Compound, Space group, System, Theory, Remark, Result
RbVTe3, C2221, -, TM, -, density of states within about 0.2 eV of the Fermi level 0.271 states/eV per atom
hexagonal Ti6GaSn2, "P-62m, #189", -, DFT-PBEsol, -, density of states within about 0.2 eV of the Fermi level 0.828 states/eV per atom; shear modulus (Hill average) 58.56 GPa; Young's modulus (Hill average) 151.4 GPa; elastic constant C11 205.6 GPa; elastic constant C12 89.80 GPa; elastic constant C13 92.89 GPa
NaCl-type InP, -, +0.5% biaxial strain in the (110) plane, DFT-r2SCAN, -, "density of states within about 0.2 eV of the Fermi level 0.508 states/eV per atom; mean Fermi velocity 7.018 10⁵ m/s; energy relative to the unstrained cell 0.534 meV/atom; mean in-plane stress, positive in tension 0.802 GPa"
trigonal TiMoSSe3, "P3m1, #156", +0.8% biaxial strain in the (0001) plane, DFT (LDA), -, "density of states within about 0.2 eV of the Fermi level 0.341 states/eV per atom; energy relative to the unstrained cell 1.685 meV/atom; mean in-plane stress, positive in tension 1.633 GPa"
rhombohedral Rh, "R-3m, #166", -, HSE12, -, density of states within about 0.2 eV of the Fermi level 0.739 states/eV per atom; mean Fermi velocity 6.989 10⁵ m/s
YScCuAg, F-43m, on the lattice of YScAuAg, DFT-HSE06, -, density of states within about 0.2 eV of the Fermi level 0.530 states/eV per atom; mean Fermi velocity 5.857 10⁵ m/s
tetragonal PdAuAg, "I4mm, #107", -, SOGGA11, -, density of states within about 0.2 eV of the Fermi level 0.409 states/eV per atom; mean Fermi velocity 7.818 10⁵ m/s
tetragonal Sr2CaLaIr, "P4/mmm, #123", -, WC, -, density of states within about 0.2 eV of the Fermi level 0.744 states/eV per atom
orthorhombic W2Nb, "Cmcm, #63", +1.2% biaxial strain in the (100) plane, MS2, -, density of states within about 0.2 eV of the Fermi level 0.432 states/eV per atom
cubic MgLuYAl, "F-43m, #216", on the lattice of MgLaYAl, DFT (LDA), -, density of states within about 0.2 eV of the Fermi level 0.616 states/eV per atom; mean Fermi velocity 3.897 10⁵ m/s
tetragonal ZrHfNi2Ge4, "P4mm, #99", -, SCAN+rVV10, -, density of states within about 0.2 eV of the Fermi level 0.573 states/eV per atom
hexagonal Ta2Ti3C2N3, "P-6m2, #187", -, vdW-DF-cx, -, density of states within about 0.2 eV of the Fermi level 0.750 states/eV per atom; spin polarisation near the Fermi level -1.07 %; largest spin moment on one atom 0.201 μB
tetragonal LaHf2Ni, "P4/mmm, #123", -, BEEF-vdW, -, density of states within about 0.2 eV of the Fermi level 1.246 states/eV per atom
tetragonal HfMo2N, "P4/nmm, #129", -, DFT-PBEsol, -, density of states within about 0.2 eV of the Fermi level 0.503 states/eV per atom
Mn2OsSi, F-43m, -, DFT-PBEsol, not the ground state, density of states within about 0.2 eV of the Fermi level 0.344 states/eV per atom; mean Fermi velocity 2.532 10⁵ m/s; spin polarisation near the Fermi level 61.64 %; shear modulus (Hill average) 136.9 GPa; Young's modulus (Hill average) 352.1 GPa; elastic constant C11 410.6 GPa
Ni2GeSi, Pmc21, -, r²SCAN+rVV10, -, density of states within about 0.2 eV of the Fermi level 0.248 states/eV per atom
PtZnGa, P-62m, -, LAK, -, density of states within about 0.2 eV of the Fermi level 0.229 states/eV per atom
cubic Sc3ZnO, "Pm-3m, #221", -, DFT (LDA), -, density of states within about 0.2 eV of the Fermi level 0.399 states/eV per atom
tetragonal Pd4Zn3Al, "I4/mmm, #139", -, r²SCAN+SOC, -, density of states within about 0.2 eV of the Fermi level 0.348 states/eV per atom
cubic Mn2CoSn, "F-43m, #216", +2% biaxial strain in the (111) plane, optB88-vdW, -, density of states within about 0.2 eV of the Fermi level 1.293 states/eV per atom; mean Fermi velocity 2.112 10⁵ m/s
orthorhombic Ti5Sn, "Cmmm, #65", -, r²SCAN+D3(BJ), -, density of states within about 0.2 eV of the Fermi level 1.033 states/eV per atom
tetragonal ZrZn2Ge, "I4/mmm, #139", -, HSEsol, -, density of states within about 0.2 eV of the Fermi level 0.349 states/eV per atom; mean Fermi velocity 6.581 10⁵ m/s
tetragonal Zr4IrGa, "I422, #97", -, r²SCAN+SOC, -, density of states within about 0.2 eV of the Fermi level 0.872 states/eV per atom
CoCuSn2, P-3m1, -, r²SCAN+rVV10, -, "density of states within about 0.2 eV of the Fermi level 0.583 states/eV per atom; mean Fermi velocity 5.902 10⁵ m/s; Drude plasma energy (mean over directions) 6.040 eV; Drude plasma energy (in the basal plane) 6.759 eV; Drude plasma energy (along c) 4.250 eV; resistivity times mean free path, ρλ (mean over directions) 9.227 10⁻¹⁶ Ω m²"
orthorhombic TiNbWRu, "Pmmm, #47", -, TM, -, density of states within about 0.2 eV of the Fermi level 0.578 states/eV per atom; mean Fermi velocity 4.704 10⁵ m/s
orthorhombic NbGa, "Cmcm, #63", -, DFT (LDA), -, density of states within about 0.2 eV of the Fermi level 0.265 states/eV per atom; mean Fermi velocity 4.345 10⁵ m/s
tetragonal W5Mo4, "I4/mmm, #139", -, DFT-PBEsol, -, density of states within about 0.2 eV of the Fermi level 0.515 states/eV per atom
cubic MgLuScIn, "F-43m, #216", on the lattice of MgLaScIn, AM05, -, density of states within about 0.2 eV of the Fermi level 0.841 states/eV per atom; mean Fermi velocity 3.119 10⁵ m/s
tetragonal Sr4ZnIn, "P4/mmm, #123", "+2.4% uniaxial strain along [001], other dimensions held", r²SCAN+SOC, -, "density of states within about 0.2 eV of the Fermi level 0.797 states/eV per atom; energy relative to the unstrained cell 2.465 meV/atom; uniaxial stress, positive in tension 0.710 GPa"
rhombohedral Hf3ZrN3, "R3m, #160", -, optB86b-vdW, -, density of states within about 0.2 eV of the Fermi level 0.626 states/eV per atom
tetragonal Ta2Cu3IrAl2, "P4mm, #99", -, vdW-DF-cx, -, density of states within about 0.2 eV of the Fermi level 0.464 states/eV per atom
tetragonal MnBeGeSiAs4, "I-4, #82", -, WC, -, density of states within about 0.2 eV of the Fermi level 0.104 states/eV per atom; spin polarisation near the Fermi level 7.06 %; largest spin moment on one atom 3.884 μB